Computed values

Calculations on Hf3MoMn8 (space group P1) with r2SCAN meta-GGA yield a Hf 5d contribution to N(E_F) in states per eV per Hf atom of 0.70, a Mo 4d contribution to N(E_F) in states per eV per Mo atom of 1.16 and a Mn 3d contribution to N(E_F) in states per eV per Mn atom of 0.56.
With r2SCAN meta-GGA, we obtain for Mg₅AgAl (space group C2/c, no. 15) a reflectance at 450 nm of 85 %, a reflectance at 550 nm of 84 %, a reflectance at 633 nm of 84 % and a reflectance at 650 nm of 84 %.
With r²SCAN+U+rVV10, we obtain for CoU₂F₁₀·8H₂O (space group P2₁/c, no. 14) a μ_0M_s of 0.10 T.
With r2SCAN meta-GGA, we obtain for GaAlO3 (space group Pna21) a 11 component of the elastic stiffness tensor in Voigt notation of 395 GPa, a 12 component of the elastic stiffness tensor in Voigt notation of 167 GPa, a 13 component of the elastic stiffness tensor in Voigt notation of 134 GPa, a 22 component of the elastic stiffness tensor in Voigt notation of 323 GPa, a 23 component of the elastic stiffness tensor in Voigt notation of 130 GPa and a 33 component of the elastic stiffness tensor in Voigt notation of 328 GPa.
With r²SCAN+rVV10, we obtain for C11H11CuNO7 (space group P-1) an E above hull of 163 meV per atom, a crystal binding energy relative to isolated atoms of 5.02 eV/atom and a crystallographic density D_x of 1.94 g/cm^3.
With r2SCAN meta-GGA, we obtain for VFeSi₂ (space group Immm, no. 71) a mean Bader atomic volume of vanadium of 10.0 Å3, a mean Bader atomic volume of iron of 11.6 Å3 and a mean Bader atomic volume of silicon of 13.3 Å3.
Calculations on TbRuGe (space group Pnma) with r2SCAN meta-GGA yield a Ge 4p electron count per atom (filled states) of 2.8 and an occupied Ge 4p band centre relative to E_F of -3.11 eV.
Calculations on Y₂ScAg₂ (space group P4/mbm, no. 127) with r2SCAN meta-GGA yield a shortest Ag–Ag distance of 2.95 Å, a nearest-neighbour Y–Ag distance of 3.00 Å and a nearest-neighbour Sc–Ag distance of 3.19 Å.
Calculations on La₃Ag₂Sn (space group Cmmm, no. 65) with r2SCAN meta-GGA yield an ε′(633 nm) of -2.6 and an optical dielectric constant (imaginary part, 633 nm) of 16.
Calculations on LaNi₂GeN (space group Cmcm, no. 63) with r2SCAN meta-GGA yield a formation energy of -0.75 eV/atom.
With r²SCAN+rVV10, we obtain for BaTiSe₃ (space group Cmc2₁, no. 36) a reflectance at 450 nm of 30 %, a reflectance at 550 nm of 32 %, a reflectance at 633 nm of 36 % and a reflectance at 650 nm of 36 %.
With r2SCAN meta-GGA, we obtain for LaY₅Au₄ (space group P4/mmm, no. 123) an electric field gradient V_zz at La of -11.1 ×10²¹ V/m², an EFG asymmetry parameter η at the La site of 0.00, a La quadrupolar coupling constant C_Q (absolute value) of 55.5 MHz and a position of the highest-frequency peak in the lanthanum NQR spectrum of 11.9 MHz.
Calculations on TcCl₂F₂ (space group Immm, no. 71) with r²SCAN+rVV10 yield an electron band mass of 9.00 m_e.
Calculations on Ag₂Au₅Al₃ (space group C2/c, no. 15) with r2SCAN meta-GGA yield a plasma frequency ω_p of 4.96 eV, a r.m.s. Fermi speed of 8.31 ×10⁵ m/s, a ρλ of 18.1 ×10⁻¹⁶ Ω m², an ω_p,min of 4.71 eV, a largest principal plasma frequency of 5.20 eV and an electrical resistivity times electron mean free path (ρ·λ) for transport along the best axis of 17.4 ×10⁻¹⁶ Ω m².
Calculations on Y3Mg2Ir2PtZn (space group Amm2) with r2SCAN meta-GGA yield a bulk modulus of 103 GPa.
Calculations on MoAlSb (space group I4mm, no. 107) with r2SCAN meta-GGA yield an ε_2 at 3 eV excluding the intraband (Drude) term of 22 and an ε_2 at 5 eV excluding the intraband (Drude) term of 22.